Formula, Space group, Theory, Remark, mh* (harmonic average over directions) [m0]
rhombohedral Sc₄GaN₅, R3̄m, DFT (PBEsol), doubtful: the gap is so narrow that the bands may be inverted, 0.640